DFT results

formula & case & theory & remark & Hf 4f7/2 CLS relative to the substrate component [eV] \\
\hline
pristine monoclinic HfO₂(001) & surface Hf atom (bonded to 6 O, and to F of the adsorbate; 1.0 Å below the adsorbate-free surface's top heavy atom; one of 2 alike) beside intact adsorbed MoF6, coverage 0.95 per nm² & HSE06 ΔSCF on r2SCAN+rVV10 geometries & its lab check passed, but had no case like this; the surface is metastable, as it has a lower form; partly dissociated, with a bond stretched by over 18%; at best metastable, as a reacted form is lower; a bond of the surface opens; less sure for a transition metal in a compound & 0.01 \\